(001)-oriented ferroelectric BaTiO₃ film (P4mm) sandwiched between short-circuited TiN(001) electrodes, 16 cation planes thick, ending in TiO2 below and BaO above, rock-salt TiN strained to fit the film, abrupt single-domain model, at the bottom electrode
functional: r2SCAN+rVV10
remark: this method missed its lab check; the electrode is strained by up to 6.1%; carriers spilled into the film in r2SCAN+rVV10, so barriers and fields reflect a pinned band edge, not the interface; rough, as the potential in the film isn't linear; includes any change in the interface's bonding
change in the interfacial barrier EC − EF on ferroelectric switching (P away from minus toward the electrode): 0.05 eV
electron barrier for polarization away from the electrode minus that for polarization toward it, with the difference scaled to a thick film: 0.05 eV
effective screening length λ_eff: 0.007 angstrom

bulk solid phase of AlF₃ (space group R-3c), etch reaction AlF3(s) + 3 HCl(g) → AlCl3(g) + 3 HF(g)
functional: RPBE//r2SCAN+rVV10
remark: only r2SCAN+rVV10 has a lab check's verdict
net reaction energy per atom removed: 2.43 eV

wurtzite AlN with Ca on 25% of the cation sites and Ta on 12.5% of the cation sites, stress-free, one quasi-random Al30Ca12Ta6N48 cell, uniform polarization reversal through the layered hexagonal structure
functional: HSE06 on r2SCAN+rVV10 geometries
remark: not checked against measurements
polarisation switching barrier: 166.3 meV per formula unit

a free-standing (001) film of 4 cation layers cut from polar orthorhombic (Pca21) HfO2, polar axis c, with 1 × (F⁻ added on the positive face and O replaced by F on the negative face) per 26 Å² cell
functional: HSE06 on r2SCAN+rVV10 geometries
remark: not checked against measurements
surface energy σ (mean of both faces, relative to the crystal and free HF and H2O at 0 K): 1.1 J m-2
ΔE vs. bulk m-phase (P21/c) and free HF and H₂O at 0 K: 505.1 meV per cation
bulk energy of the parent phase with respect to monoclinic P21/c bulk: 72.4 meV per cation
E_vac(P+ face) − E_vac(P− face): -1.09 eV